DFT results

When tetrakis(tert-butoxo)hafnium adsorbed on a full inhibitor layer of bis(dimethylamino)dimethylsilane (bound by SiMe2(NMe2)2 → SiC6H17N2* + ½ H2; 1.9 per nm²) on Ru(0001) (clean surface) (1.57 nm² surface unit cell) is calculated with transition-state theory on optB88-vdW//r2SCAN+rVV10 (remark: not checked against measurements; with estimated vibrations), the activation energy of non-dissociative desorption at 250 °C (Arrhenius) is 1.09 eV, the log10 of the first-order rate constant for molecular desorption in s⁻¹ at 150 °C is 7.9, the log10 of the first-order rate constant for molecular desorption in s⁻¹ at 250 °C is 10.4 and the log10 of the first-order rate constant for molecular desorption in s⁻¹ at 350 °C is 12.0.

When iodoethane adsorbed on methylated a-SiO2 slab modeling SiOCH, bearing 2.8 Si-CH3 groups and 1.4 OH groups per nm² (1.45 nm² surface unit cell) is calculated with transition-state theory on rev-vdW-DF2//r2SCAN+rVV10 (remark: not checked against measurements; one patch of a glass that a learned potential made; the slab may have a lower form), the activation energy of non-dissociative desorption at 250 °C (Arrhenius) is 0.41 eV, the log10 of the first-order rate constant for molecular desorption in s⁻¹ at 150 °C is 11.6 and the log10 of the first-order rate constant for molecular desorption in s⁻¹ at 250 °C is 12.5.

When hexamethyldisilazane adsorbed on amorphous Si3N4 with 4.3 NH2 and 4.3 NH per 100 Å² of surface (1.16 nm² surface unit cell) is calculated with transition-state theory on optB88-vdW//r2SCAN+rVV10 (remark: not checked against measurements; one patch of a glass that a learned potential made; the slab has a lower form), the activation energy of non-dissociative desorption at 250 °C (Arrhenius) is 0.89 eV, the log10 of the first-order rate constant for molecular desorption in s⁻¹ at 150 °C is 7.6, the log10 of the first-order rate constant for molecular desorption in s⁻¹ at 250 °C is 9.7, the log10 of the first-order rate constant for molecular desorption in s⁻¹ at 350 °C is 11.0 and the log10 of the first-order rate constant for molecular desorption in s⁻¹ at 450 °C is 12.0.

When RuO4 adsorbed on amorphous Al2O3 bearing 7.2 fluorine atoms per square nanometer (1.11 nm² surface unit cell) is calculated with transition-state theory on HSE06-D3(BJ)//r2SCAN+rVV10 (remark: not checked against measurements; one patch of a glass that a learned potential made; the slab has a lower form), the activation energy of non-dissociative desorption at 250 °C (Arrhenius) is 0.80 eV, the log10 of the first-order rate constant for molecular desorption in s⁻¹ at 150 °C is 6.5, the log10 of the first-order rate constant for molecular desorption in s⁻¹ at 250 °C is 8.4, the log10 of the first-order rate constant for molecular desorption in s⁻¹ at 350 °C is 9.6 and the log10 of the first-order rate constant for molecular desorption in s⁻¹ at 450 °C is 10.4.

We ran transition-state theory on r2SCAN+rVV10 on Mo(CO)6 adsorbed on a full inhibitor layer of C6H6 (bound by C6H6 → C6H5* + ½ H2; 2.6 per nm²) on Mo(110) (clean surface) (1.54 nm² surface unit cell) (remark: not checked against measurements; it binds more strongly between the inhibitors; with estimated vibrations) and found that its activation energy of non-dissociative desorption at 250 °C (Arrhenius) is 0.45 eV, its log10 of the prefactor of molecular desorption in s⁻¹ at 250 °C is 16.4, its log10 of the first-order rate constant for molecular desorption in s⁻¹ at 150 °C is 11.0, its log10 of the first-order rate constant for molecular desorption in s⁻¹ at 250 °C is 12.1 and its log10 of the first-order rate constant for molecular desorption in s⁻¹ at 350 °C is 12.7.

When (cyclopentadienyl)tris(dimethylamido)hafnium adsorbed on a full inhibitor layer of 3-hexyne (bound by hexyne → C6H9* + ½ H2; 3.4 per nm²), less one molecule per cell, on W(110) (clean surface) (1.48 nm² surface unit cell) is calculated with transition-state theory on optB88-vdW//r2SCAN+rVV10 (remark: not checked against measurements; with estimated vibrations), the activation energy of non-dissociative desorption at 250 °C (Arrhenius) is 1.20 eV, the log10 of the first-order rate constant for molecular desorption in s⁻¹ at 150 °C is 9.7 and the log10 of the first-order rate constant for molecular desorption in s⁻¹ at 250 °C is 12.4.

We ran transition-state theory on ωB97M-V//r2SCAN+rVV10 on (dimethylamino)trimethylsilane adsorbed on monoclinic HfO2(001) after amination to coverages of 3.8 nm⁻² bridging NH2 and 3.8 nm⁻² bridging OH (1.06 nm² surface unit cell) (remark: not checked against measurements; the slab has a lower form) and found that its activation energy of non-dissociative desorption at 250 °C (Arrhenius) is 0.67 eV, its log10 of the first-order rate constant for molecular desorption in s⁻¹ at 150 °C is 9.5, its log10 of the first-order rate constant for molecular desorption in s⁻¹ at 250 °C is 11.0, its log10 of the first-order rate constant for molecular desorption in s⁻¹ at 350 °C is 12.0 and its log10 of the first-order rate constant for molecular desorption in s⁻¹ at 450 °C is 12.7.